formula  space group  case  functional  remark  activation energy of Li's diffusion with 2% of its sites empty, in dynamics under a potential corrected by DFT [eV]
dilithium sulfate  Fddd  element: Li, temperature: 600, vacancies: 2  PET-MAD corrected by r²SCAN, by classical dynamics  the mean slope of a curved Arrhenius plot  0.26